Formula & Space group & Method & Result \\
\hline
Rh1 Ru1 V1 & #156 & r²SCAN & number of electrons in occupied 3d states per V atom 3.8; band center ε_3d − E$_{F}$ of occupied V states -2.42 eV; number of electrons in occupied 4d states per Ru atom 7.3; band center ε_4d − E$_{F}$ of occupied Ru states -2.97 eV; number of electrons in occupied 4d states per Rh atom 8.2; band center ε_4d − E$_{F}$ of occupied Rh states -3.34 eV \\
Co2 Hf5 Pt1 & #140 & r²SCAN & number of electrons in occupied 5d states per Hf atom 3.1; band center ε_5d − E$_{F}$ of occupied Hf states -2.28 eV; number of electrons in occupied 3d states per Co atom 7.9; band center ε_3d − E$_{F}$ of occupied Co states -2.05 eV; number of electrons in occupied 5d states per Pt atom 8.7; band center ε_5d − E$_{F}$ of occupied Pt states -4.46 eV \\